Simulation summary

## La3AuGa3Ge2 in P-62m
DFT-r2SCAN results
interband ε2 (3 eV): 19
interband ε2 (5 eV): 6.5

## ScRu3Al2 in Cmmm
DFT-r2SCAN results
interband ε2 (3 eV): 12
interband ε2 (5 eV): 11

## IrPt5 in Cmmm
DFT-r2SCAN results
interband ε2 (3 eV): 12
interband ε2 (5 eV): 4.4

## spinel CuV2S4
DFT-r2SCAN results
interband ε2 (0.5 eV): 15
interband ε2 (0.75 eV): 11
interband ε2 (1 eV): 9.5
interband ε2 (1.25 eV): 12
interband ε2 (1.5 eV): 5.5
interband ε2 (2 eV): 6.5

## Ba6Bi2NF in Fm-3m
r2SCAN+rVV10 results
interband ε2 (0.5 eV): 18
interband ε2 (0.75 eV): 15
interband ε2 (1 eV): 7.1
interband ε2 (1.25 eV): 2.1
interband ε2 (1.5 eV): 1.0
interband ε2 (2 eV): 1.6

## Ho2OsB6 in Pbam
DFT-r2SCAN results
interband ε2 (3 eV): 15
interband ε2 (5 eV): 9.9

## Ta2Ru3Pd3 in Pmmm
DFT-r2SCAN results
interband ε2 (0.5 eV): 56
interband ε2 (0.75 eV): 44
interband ε2 (1 eV): 34
interband ε2 (1.25 eV): 31
interband ε2 (1.5 eV): 31
interband ε2 (2 eV): 40

## Sr2Au3GaSn4 in P-4m2
DFT-r2SCAN results
interband ε2 (0.5 eV): 69
interband ε2 (0.75 eV): 31
interband ε2 (1 eV): 20
interband ε2 (1.25 eV): 18
interband ε2 (1.5 eV): 19
interband ε2 (2 eV): 17

## Y5Sb4Se in I4/mmm
r2SCAN+rVV10 results
interband ε2 (3 eV): 9.8
interband ε2 (5 eV): 10

## Ca3MgRh8 in R3m
DFT-r2SCAN results
interband ε2 (3 eV): 11
interband ε2 (5 eV): 5.3

## KPtGe2 in Cmcm
DFT-r2SCAN results
interband ε2 (0.5 eV): 28
interband ε2 (0.75 eV): 27
interband ε2 (1 eV): 17
interband ε2 (1.25 eV): 17
interband ε2 (1.5 eV): 15
interband ε2 (2 eV): 11

## MgHf4GaC2 in P-6m2
DFT-r2SCAN results
interband ε2 (3 eV): 10
interband ε2 (5 eV): 7.9

## WNi3Pd2 in Cmmm
DFT-r2SCAN results
interband ε2 (0.5 eV): 69
interband ε2 (0.75 eV): 61
interband ε2 (1 eV): 59
interband ε2 (1.25 eV): 63
interband ε2 (1.5 eV): 48
interband ε2 (2 eV): 42

## Ta5Nb2W in Pbam
DFT-r2SCAN results
interband ε2 (0.5 eV): 124
interband ε2 (0.75 eV): 73
interband ε2 (1 eV): 55
interband ε2 (1.25 eV): 42
interband ε2 (1.5 eV): 34
interband ε2 (2 eV): 23

## Ni2AgZn3 in P4/mmm
DFT-r2SCAN results
interband ε2 (0.5 eV): 61
interband ε2 (0.75 eV): 28
interband ε2 (1 eV): 20
interband ε2 (1.25 eV): 17
interband ε2 (1.5 eV): 16
interband ε2 (2 eV): 9.8

## CrMnPtZn in F-43m
DFT-r2SCAN results
interband ε2 (3 eV): 11
interband ε2 (5 eV): 5.8

## TiAuGa2 in Cmcm
DFT-r2SCAN results
interband ε2 (0.5 eV): 50
interband ε2 (0.75 eV): 43
interband ε2 (1 eV): 38
interband ε2 (1.25 eV): 37
interband ε2 (1.5 eV): 30
interband ε2 (2 eV): 27

## Pt9InSb2 in P4/mmm
DFT-r2SCAN results
interband ε2 (0.5 eV): 19
interband ε2 (0.75 eV): 22
interband ε2 (1 eV): 20
interband ε2 (1.25 eV): 14
interband ε2 (1.5 eV): 19
interband ε2 (2 eV): 40

## LaPt3Au9 in C2/m
DFT-r2SCAN results
interband ε2 (3 eV): 13
interband ε2 (5 eV): 6.2

## NiCd in Fd-3m
DFT-r2SCAN results
interband ε2 (0.5 eV): 84
interband ε2 (0.75 eV): 39
interband ε2 (1 eV): 30
interband ε2 (1.25 eV): 27
interband ε2 (1.5 eV): 25
interband ε2 (2 eV): 16

## Ag5Ga3 in Immm
DFT-r2SCAN results
interband ε2 (0.5 eV): 90
interband ε2 (0.75 eV): 68
interband ε2 (1 eV): 59
interband ε2 (1.25 eV): 33
interband ε2 (1.5 eV): 27
interband ε2 (2 eV): 17

## RhPd2AgIn4 in R-3m
DFT-r2SCAN results
interband ε2 (0.5 eV): 30
interband ε2 (0.75 eV): 21
interband ε2 (1 eV): 18
interband ε2 (1.25 eV): 17
interband ε2 (1.5 eV): 12
interband ε2 (2 eV): 11

## Sb4Te3 in R-3m
r2SCAN+rVV10 results
interband ε2 (3 eV): 13
interband ε2 (5 eV): 3.4

## Sr2SnN2 in Cmce
DFT-r2SCAN results
interband ε2 (0.5 eV): 7.6
interband ε2 (0.75 eV): 1.8
interband ε2 (1 eV): 0.75
interband ε2 (1.25 eV): 1.3
interband ε2 (1.5 eV): 1.6
interband ε2 (2 eV): 1.8

## famatinite-type Cu3AsSe4
DFT-r2SCAN results
interband ε2 (3 eV): 8.9
interband ε2 (5 eV): 4.7

## ScCu3Al2 in P63/mmc
DFT-r2SCAN results
interband ε2 (3 eV): 12
interband ε2 (5 eV): 9.5

## HfNiRhAl in F-43m
DFT-r2SCAN results
interband ε2 (0.5 eV): 160
interband ε2 (0.75 eV): 53
interband ε2 (1 eV): 38
interband ε2 (1.25 eV): 22
interband ε2 (1.5 eV): 15
interband ε2 (2 eV): 10

## Mn7GaN2 in P4/mmm
DFT-r2SCAN results
interband ε2 (3 eV): 14
interband ε2 (5 eV): 8.2

## HfPd9Al2 in P4/mmm
DFT-r2SCAN results
interband ε2 (0.5 eV): 56
interband ε2 (0.75 eV): 45
interband ε2 (1 eV): 24
interband ε2 (1.25 eV): 21
interband ε2 (1.5 eV): 26
interband ε2 (2 eV): 30

## Zr3NiCuAuAl3 in P-6
DFT-r2SCAN results
interband ε2 (3 eV): 13
interband ε2 (5 eV): 8.7

## Ti4Mn3Co in Pmmm
DFT-r2SCAN results
interband ε2 (0.5 eV): 65
interband ε2 (0.75 eV): 39
interband ε2 (1 eV): 27
interband ε2 (1.25 eV): 21
interband ε2 (1.5 eV): 20
interband ε2 (2 eV): 18

## Mg6RhIr in Pmm2
DFT-r2SCAN results
interband ε2 (0.5 eV): 56
interband ε2 (0.75 eV): 52
interband ε2 (1 eV): 34
interband ε2 (1.25 eV): 22
interband ε2 (1.5 eV): 20
interband ε2 (2 eV): 18